First-principles data

Q: What does r2SCAN+rVV10 give for the reaction O-H* + HfCl4 → O-HfCl3* + HCl at a full inhibitor layer of (3-aminopropyl)triethoxysilane (bound by APTES + H* → SiC7H18NO2* + C2H6O; 1.4 per nm²) on amorphous SiO2 surface with an OH density of 4.1 nm⁻² (cell footprint 1.45 nm²) (remark: not checked against measurements; from a constrained structure, not a true saddle; one patch of a glass that a learned potential made; the products lie above the transition state; the slab has a lower form)?
A: The transition-state energy (relative to the separated reactants) is -0.80 eV and the shift of the transition-state energy by the inhibitor (inhibited less uninhibited surface, each at its best site) is -0.07 eV.